[r²SCAN] Ti at the Σ13 (431)[-111] symmetric tilt grain boundary in bcc Mo, substituting on the most open Mo site, one solute atom per 1.01 nm² (remark: this method missed its lab check): solute binding energy relative to a substitutional site in bulk Mo, negative if bound = -0.04 eV
[r²SCAN] Cu segregant at the N-terminated Mo(110)/TiN(111) coincidence interface, solute occupying the most open Mo site, one per 0.98 nm², surface cells matched 14:13, rotated by 0.8°, TiN strained 0.2% and -2.7% (remark: not checked against measurements; an idealized interface, with no sites tried inside the TiN): solute binding energy relative to a substitutional site in bulk Mo, negative if bound = -0.25 eV